Computed values

HSE06 ΔSCF on r²SCAN+rVV10 geometries predicts that a C atom (in C13H17HfO; bonded to 3 C and Hf; one of 2 alike) of reacted Hf(MeCp)2Me(OMe) (split into C13H17HfO (on O) and CH3 (on Cu)) on clean (111) surface of Cu2O (surface coverage 0.81 nm⁻²) (remark: its lab check passed, but had no case like this; another termination may be more stable; the surface is metastable, as it has a lower form; includes a rearrangement of the slab; other products may be lower; less sure, as electrons probably drifted into a level that the hole pulls down) has a C 1s binding energy (referenced to the vacuum level of the adsorbate-free surface, calibrated to one measured line) of 290.20 eV.

r²SCAN+rVV10 gives a surface Hf atom (bonded to 6 O, and to Cl of the adsorbate; 1.4 Å below the adsorbate-free surface's top heavy atom; one of 4 alike) beside reacted WCl6 (split into Cl5W (on Hf and O) and Cl (on Hf)) on bare m-HfO2(-111) surface (surface coverage 0.76 nm⁻²) (remark: other products may be lower) a min. Hf-O bond distance of 2.05 Å, a longest Hf-O bond distance of 2.15 Å and a Hf–Cl bond length to the adsorbate of 2.66 Å.

PW6B95-D3(BJ)//ωB97X-D3(BJ) predicts that the gas-phase reaction between RhCl(CO)2 and SiHCl yielding the insertion product Rh(SiHCl2)(CO)2 (remark: the same calculation in ωB97M-V missed its lab check on transition metals' reaction enthalpies; an atom bridges the metal and another atom in the product) has a molar reaction enthalpy ΔrH at T = 298 K of -273.7 kJ/mol.

HSE06 ΔSCF on r²SCAN+rVV10 geometries predicts that a B atom (in BCl2; bonded to 2 Cl, and to C of the surface) of reacted BCl3 (split into BCl2 (on C and Si) and Cl (on Si)) on clean 4H-SiC(11-20) surface (surface coverage 0.93 nm⁻²) (remark: its lab check passed, but had no case like this; other products may be lower; less sure, as electrons probably drifted into a level that the hole pulls down) has a B 1s binding energy (referenced to the vacuum level of the adsorbate-free surface, calibrated to one measured line) of 197.23 eV.

TASK predicts that an O-vacancy–H complex near the interface of non-crystalline Al2O3 on ZnO(11-20) (within ZnO, 0.5 Å from interface no. 1) (remark: one site in one model; shallow levels aren't counted; the passivant doesn't stay bonded at the defect; its depth differs with its charge) has a stable defect charge at EF − EV = 0, with EV that of ZnO of 3 e and an equilibrium charge state with EF at the conduction band edge of ZnO of 1 e.

r2SCAN predicts that an O atom (bonded to 2 In, 1 Ga and 1 Zn; 3.53 Å from the defect) at an O vacancy (charge +2; the missing O was bonded to 2 In and 1 Ga; nearest metals In at 2.2 Å, Ga at 2.8 Å, In at 3.0 Å, Zn at 3.2 Å and Ga at 3.3 Å) in amorphous In-Ga-Zn oxide (In:Ga:Zn = 1:3:2) (remark: such values missed their lab check; a learned potential made the glass) has an oxygen-17 quadrupolar coupling C_Q of -3.27 MHz and a quadrupole asymmetry parameter η of 0.85.

PBEsol at r²SCAN's lattice predicts that the silicon–vacancy complex (SiY–VO) in bixbyite yttrium oxide (charge +2, C1 symmetry, local vibrational mode: the highest of 4) (remark: its lab check passed, but had no case like this) has a harmonic vibrational frequency of 763 cm-1.

r²SCAN on HSE06 geometries gives the iron–nitrogen complex (Fe_Ga–N_i) in wurtzite gallium nitride (P63mc, no. 186) (charge +2, spin 2, about C1 symmetry, nucleus: N with 1 Fe at 1.93 Å and 3 Ga at 1.96 Å, 1.93 Å from the atom with the most spin) (remark: may be spin-contaminated; in a test radical the isotropic part was over 25% off the all-electron value) an isotropic ¹⁴N hfcc of 6.78 MHz and a nitrogen-14 anisotropic hyperfine parameter (A∥ − a)/2 of 1.17 MHz.

transition-state theory on RPBE with PBEsol's prefactor predicts that a single Cu adatom at an A step (with a square microfacet) of Hf(0001) (remark: the same calculation in r2SCAN+rVV10 missed its lab check on barriers; the program warned about an electronic state; the slab's magnetism may be an artefact) has a k_edge per path for hopping along the step foot (T = 25 °C) of 1.6e+06 s⁻¹, a k_edge per path for hopping along the step foot (T = 100 °C) of 2.9e+07 s⁻¹, a k_edge per path for hopping along the step foot (T = 250 °C) of 7.9e+08 s⁻¹ and a k_edge per path for hopping along the step foot (T = 400 °C) of 4.9e+09 s⁻¹.

r2SCAN gives niobium-site cobalt (CoNb) in trigonal lithium niobate (remark: this charge state isn't settled) a local magnetic moment on the Co atom in charge state +5, within its PAW sphere of 0.97 μ_B, a local magnetic moment on the Co atom in charge state +3, within its PAW sphere of 0.85 μ_B, a local magnetic moment on the Co atom in charge state +1, within its PAW sphere of 1.47 μ_B and a local magnetic moment on the Co atom in charge state -3, within its PAW sphere of 2.63 μ_B.

transition-state theory with Eckart tunneling on r²SCAN-D4//ωB97X-D3(BJ) predicts that Ti(CH3O)F3 + CH3OH → Ti(CH3O)2F2 + HF (gas-phase protonolysis) (remark: the same calculation in ωB97M-V missed its lab check on rates) has a log₁₀ of the second-order rate constant (cm³ molecule⁻¹ s⁻¹) in the infinite-pressure limit at 100 °C of -15.8, a log₁₀ of the second-order rate constant (cm³ molecule⁻¹ s⁻¹) in the infinite-pressure limit at 200 °C of -15.5, a log₁₀ of the second-order rate constant (cm³ molecule⁻¹ s⁻¹) in the infinite-pressure limit at 300 °C of -15.2 and a log₁₀ of the second-order rate constant (cm³ molecule⁻¹ s⁻¹) in the infinite-pressure limit at 400 °C of -15.0.

r2SCAN predicts that a Ga atom (bonded to 4 O; 3.96 Å from the defect) at an O vacancy with one H 3.0 Å away (charge -1; as H on metal; the missing O was bonded to 1 In and 2 Zn; the metals nearest to the vacant site are In at 1.5 Å, Zn at 1.7 Å, Zn at 2.6 Å, Ga at 3.1 Å and Zn at 3.1 Å) in a-InGaZnO (In:Ga:Zn = 1:1:4) (remark: not checked against measurements; a learned potential made the glass; metals trap two of the electrons, and in HSE06 such forms are almost never as stable as charge +1; without the cell's charged background, about 0.2 eV higher per unit of positive charge; with the core hole its sign may differ) has a Ga 1s BE shift (initial state only) vs. mean Ga BE of the defect-free film of -0.01 eV and an initial-state Ga 1s core-level binding energy shift relative to the same atom in the defect-free structure of -0.14 eV.